Computed values

r2SCAN meta-GGA gives KNaOsCl$_{6}$ in #149 a lattice constant a of 6.762 Å and a lattice constant c of 6.569 Å.
r2SCAN meta-GGA predicts that S substituting for B (site 4 of 4) in TiNb3B4 in Pmm2 (1 in 16) has a density of states within about 0.4 eV of the Fermi level of 0.235 states/eV per atom.
r2SCAN+SOC gives v$_{\mathrm{Sc}}^{0}$ in ScIrRh$_{6}$ in #225 (32-atom simulation cell, with respect to the elemental phases) a defect formation energy of 4.10 eV.
DFT (PBEsol) predicts that Si substituting for Mo in cubic perovskite BaMoO3 in Pm-3m (1 in 8) (remark: doubtful) has a substitution energy of -0.61 eV.